According to r²SCAN, the (110) surface of Si15O8N14 (space group Cc) has an E_surf of 2.1 J/m².